Q: What does r2SCAN give for CrZr2Ge2C [R-3m, rhombohedral]?
A: The calculated band gap E_g is 0.0 eV.

Q: What does r²SCAN+U give for TiGd3O6 [R3, rhombohedral]?
A: The calculated band gap E_g is 1.6 eV.